First-principles data

With DFT-r2SCAN, we obtain for Mn at the Σ11 (332)[1-10] symmetric tilt grain boundary in fcc Cu (substituting for Cu 1.1 Å from the boundary plane, one solute atom per 1.20 nm²) (remark: this method missed its lab check) a segregation energy from a substitutional site in bulk Cu (negative if bound) of -0.11 eV.